r2SCAN meta-GGA gives Y₂ZrO₅ (No. 62) a lattice thermal conductivity along a at 300 K by the Boltzmann equation in r2SCAN of 5.85 W/(m K), a lattice thermal conductivity along b at 300 K by the Boltzmann equation in r2SCAN of 7.64 W/(m K), a lattice thermal conductivity along c at 300 K by the Boltzmann equation in r2SCAN of 6.79 W/(m K), a free path beyond which half of the heat is carried at 300 K by the Boltzmann equation in r2SCAN of 37.0 nm, a mean lattice thermal conductivity with one isotope of each element at 300 K by the Boltzmann equation in r2SCAN of 6.79 W/(m K) and a share of the heat-carrying phonons' scattering that is by four-phonon collisions at 300 K by the Boltzmann equation in r2SCAN of 4.0 %.

r2SCAN meta-GGA gives alpha-gallium oxide a lattice thermal conductivity along a at 300 K by the Boltzmann equation in r2SCAN of 14.18 W/(m K), a lattice thermal conductivity along b at 300 K by the Boltzmann equation in r2SCAN of 14.18 W/(m K), a lattice thermal conductivity along c at 300 K by the Boltzmann equation in r2SCAN of 16.97 W/(m K), a free path beyond which half of the heat is carried at 300 K by the Boltzmann equation in r2SCAN of 60.3 nm, a mean lattice thermal conductivity with one isotope of each element at 300 K by the Boltzmann equation in r2SCAN of 15.23 W/(m K) and a share of the heat-carrying phonons' scattering that is by four-phonon collisions at 300 K by the Boltzmann equation in r2SCAN of 5.0 %. Measurements on Ga2O3 (β, C2/m) find a thermal conductivity of 21 W/(m K).

r2SCAN meta-GGA predicts that MgZr2O5 (Cmcm) has a lattice thermal conductivity along a at 300 K by the Boltzmann equation in r2SCAN of 10.25 W/(m K), a lattice thermal conductivity along b at 300 K by the Boltzmann equation in r2SCAN of 8.14 W/(m K), a lattice thermal conductivity along c at 300 K by the Boltzmann equation in r2SCAN of 10.02 W/(m K), a free path beyond which half of the heat is carried at 300 K by the Boltzmann equation in r2SCAN of 72.5 nm, a mean lattice thermal conductivity with one isotope of each element at 300 K by the Boltzmann equation in r2SCAN of 9.53 W/(m K) and a share of the heat-carrying phonons' scattering that is by four-phonon collisions at 300 K by the Boltzmann equation in r2SCAN of 8.3 %.

r2SCAN meta-GGA predicts that chalcopyrite cadmium silicon arsenide has a lattice thermal conductivity along a at 300 K by the Boltzmann equation in r2SCAN of 7.99 W/(m K), a lattice thermal conductivity along b at 300 K by the Boltzmann equation in r2SCAN of 7.99 W/(m K), a lattice thermal conductivity along c at 300 K by the Boltzmann equation in r2SCAN of 7.15 W/(m K), a free path beyond which half of the heat is carried at 300 K by the Boltzmann equation in r2SCAN of 244.2 nm, a mean lattice thermal conductivity with one isotope of each element at 300 K by the Boltzmann equation in r2SCAN of 7.82 W/(m K) and a share of the heat-carrying phonons' scattering that is by four-phonon collisions at 300 K by the Boltzmann equation in r2SCAN of 13.0 %.

r2SCAN+rVV10 predicts that Al₂CTe (No. 122) has a lattice thermal conductivity along a at 300 K by the Boltzmann equation in r2SCAN of 20.15 W/(m K), a lattice thermal conductivity along b at 300 K by the Boltzmann equation in r2SCAN of 20.15 W/(m K), a lattice thermal conductivity along c at 300 K by the Boltzmann equation in r2SCAN of 22.92 W/(m K), a free path beyond which half of the heat is carried at 300 K by the Boltzmann equation in r2SCAN of 191.3 nm, a mean lattice thermal conductivity with one isotope of each element at 300 K by the Boltzmann equation in r2SCAN of 22.45 W/(m K) and a share of the heat-carrying phonons' scattering that is by four-phonon collisions at 300 K by the Boltzmann equation in r2SCAN of 3.4 %.

r2SCAN+rVV10 gives RbLiZnS₂ (No. 119) a lattice thermal conductivity along a at 300 K by the Boltzmann equation in r2SCAN of 4.11 W/(m K), a lattice thermal conductivity along b at 300 K by the Boltzmann equation in r2SCAN of 4.11 W/(m K), a lattice thermal conductivity along c at 300 K by the Boltzmann equation in r2SCAN of 2.18 W/(m K), a free path beyond which half of the heat is carried at 300 K by the Boltzmann equation in r2SCAN of 21.2 nm, a mean lattice thermal conductivity with one isotope of each element at 300 K by the Boltzmann equation in r2SCAN of 3.54 W/(m K) and a share of the heat-carrying phonons' scattering that is by four-phonon collisions at 300 K by the Boltzmann equation in r2SCAN of 16.3 %.

r2SCAN+rVV10 gives In₂TeS₄ (No. 87) a lattice thermal conductivity along a at 300 K by the Boltzmann equation in r2SCAN of 3.97 W/(m K), a lattice thermal conductivity along b at 300 K by the Boltzmann equation in r2SCAN of 3.97 W/(m K), a lattice thermal conductivity along c at 300 K by the Boltzmann equation in r2SCAN of 4.54 W/(m K), a free path beyond which half of the heat is carried at 300 K by the Boltzmann equation in r2SCAN of 49.6 nm, a mean lattice thermal conductivity with one isotope of each element at 300 K by the Boltzmann equation in r2SCAN of 4.18 W/(m K) and a share of the heat-carrying phonons' scattering that is by four-phonon collisions at 300 K by the Boltzmann equation in r2SCAN of 9.6 %.

r2SCAN meta-GGA gives Ca2Sc2Sn2O (I4/mmm) (remark: without scattering by electrons; metallic, and in good metals electrons carry most of the heat; the lattice part leaves out scattering by electrons, so may be too high) a lattice thermal conductivity along a at 300 K by the Boltzmann equation in r2SCAN of 7.12 W/(m K), a lattice thermal conductivity along b at 300 K by the Boltzmann equation in r2SCAN of 7.12 W/(m K), a lattice thermal conductivity along c at 300 K by the Boltzmann equation in r2SCAN of 1.99 W/(m K), a mean lattice thermal conductivity with one isotope of each element at 300 K by the Boltzmann equation in r2SCAN of 5.52 W/(m K) and a lattice thermal conductivity in its best direction at 300 K by the Boltzmann equation in r2SCAN of 7.12 W/(m K).

r2SCAN+rVV10 gives zinc blende ZnPo a lattice thermal conductivity along a at 300 K by the Boltzmann equation in r2SCAN of 10.98 W/(m K), a lattice thermal conductivity along b at 300 K by the Boltzmann equation in r2SCAN of 10.98 W/(m K), a lattice thermal conductivity along c at 300 K by the Boltzmann equation in r2SCAN of 10.98 W/(m K), a free path beyond which half of the heat is carried at 300 K by the Boltzmann equation in r2SCAN of 246.0 nm, a mean lattice thermal conductivity with one isotope of each element at 300 K by the Boltzmann equation in r2SCAN of 11.14 W/(m K) and a share of the heat-carrying phonons' scattering that is by four-phonon collisions at 300 K by the Boltzmann equation in r2SCAN of 43.6 %.

r2SCAN meta-GGA predicts that CdZn₄Se₄S (No. 44) has a lattice thermal conductivity along a at 300 K by the Boltzmann equation in r2SCAN of 11.05 W/(m K), a lattice thermal conductivity along b at 300 K by the Boltzmann equation in r2SCAN of 8.19 W/(m K), a lattice thermal conductivity along c at 300 K by the Boltzmann equation in r2SCAN of 9.35 W/(m K), a free path beyond which half of the heat is carried at 300 K by the Boltzmann equation in r2SCAN of 196.0 nm, a mean lattice thermal conductivity with one isotope of each element at 300 K by the Boltzmann equation in r2SCAN of 9.84 W/(m K) and a share of the heat-carrying phonons' scattering that is by four-phonon collisions at 300 K by the Boltzmann equation in r2SCAN of 16.5 %.

r2SCAN meta-GGA predicts that ZnBeSe₂ (No. 122) has a lattice thermal conductivity along a at 300 K by the Boltzmann equation in r2SCAN of 17.70 W/(m K), a lattice thermal conductivity along b at 300 K by the Boltzmann equation in r2SCAN of 17.70 W/(m K), a lattice thermal conductivity along c at 300 K by the Boltzmann equation in r2SCAN of 18.07 W/(m K), a free path beyond which half of the heat is carried at 300 K by the Boltzmann equation in r2SCAN of 167.8 nm, a mean lattice thermal conductivity with one isotope of each element at 300 K by the Boltzmann equation in r2SCAN of 19.09 W/(m K) and a share of the heat-carrying phonons' scattering that is by four-phonon collisions at 300 K by the Boltzmann equation in r2SCAN of 7.9 %.

r2SCAN meta-GGA predicts that CsDyZnTe₃ (No. 63) has a lattice thermal conductivity along a at 300 K by the Boltzmann equation in r2SCAN of 1.46 W/(m K), a lattice thermal conductivity along b at 300 K by the Boltzmann equation in r2SCAN of 0.34 W/(m K), a lattice thermal conductivity along c at 300 K by the Boltzmann equation in r2SCAN of 0.82 W/(m K), a free path beyond which half of the heat is carried at 300 K by the Boltzmann equation in r2SCAN of 11.5 nm, a mean lattice thermal conductivity with one isotope of each element at 300 K by the Boltzmann equation in r2SCAN of 0.88 W/(m K) and a share of the heat-carrying phonons' scattering that is by four-phonon collisions at 300 K by the Boltzmann equation in r2SCAN of 15.0 %.

r2SCAN meta-GGA gives BaGd2S4 (Pnma) (remark: without scattering by spins) a lattice thermal conductivity along a at 300 K by the Boltzmann equation in r2SCAN of 2.00 W/(m K), a lattice thermal conductivity along b at 300 K by the Boltzmann equation in r2SCAN of 4.44 W/(m K), a lattice thermal conductivity along c at 300 K by the Boltzmann equation in r2SCAN of 2.35 W/(m K), a mean lattice thermal conductivity with one isotope of each element at 300 K by the Boltzmann equation in r2SCAN of 2.95 W/(m K) and a lattice thermal conductivity in its best direction at 300 K by the Boltzmann equation in r2SCAN of 4.44 W/(m K).

r2SCAN meta-GGA predicts that stannite-type silver zinc tin sulfide has a lattice thermal conductivity along a at 300 K by the Boltzmann equation in r2SCAN of 1.60 W/(m K), a lattice thermal conductivity along b at 300 K by the Boltzmann equation in r2SCAN of 1.60 W/(m K), a lattice thermal conductivity along c at 300 K by the Boltzmann equation in r2SCAN of 0.87 W/(m K), a free path beyond which half of the heat is carried at 300 K by the Boltzmann equation in r2SCAN of 7.4 nm, a mean lattice thermal conductivity with one isotope of each element at 300 K by the Boltzmann equation in r2SCAN of 1.37 W/(m K) and a share of the heat-carrying phonons' scattering that is by four-phonon collisions at 300 K by the Boltzmann equation in r2SCAN of 31.0 %.

r2SCAN meta-GGA gives Na2BaGeO4 (I-42m) a lattice thermal conductivity along a at 300 K by the Boltzmann equation in r2SCAN of 2.70 W/(m K), a lattice thermal conductivity along b at 300 K by the Boltzmann equation in r2SCAN of 2.70 W/(m K), a lattice thermal conductivity along c at 300 K by the Boltzmann equation in r2SCAN of 1.96 W/(m K), a free path beyond which half of the heat is carried at 300 K by the Boltzmann equation in r2SCAN of 7.5 nm, a mean lattice thermal conductivity with one isotope of each element at 300 K by the Boltzmann equation in r2SCAN of 2.46 W/(m K) and a share of the heat-carrying phonons' scattering that is by four-phonon collisions at 300 K by the Boltzmann equation in r2SCAN of 13.1 %.

r2SCAN+rVV10 gives Cd3ZnSe4 (P-43m) a lattice thermal conductivity along a at 300 K by the Boltzmann equation in r2SCAN of 4.99 W/(m K), a lattice thermal conductivity along b at 300 K by the Boltzmann equation in r2SCAN of 4.99 W/(m K), a lattice thermal conductivity along c at 300 K by the Boltzmann equation in r2SCAN of 4.99 W/(m K), a free path beyond which half of the heat is carried at 300 K by the Boltzmann equation in r2SCAN of 104.6 nm, a mean lattice thermal conductivity with one isotope of each element at 300 K by the Boltzmann equation in r2SCAN of 5.06 W/(m K) and a share of the heat-carrying phonons' scattering that is by four-phonon collisions at 300 K by the Boltzmann equation in r2SCAN of 27.6 %.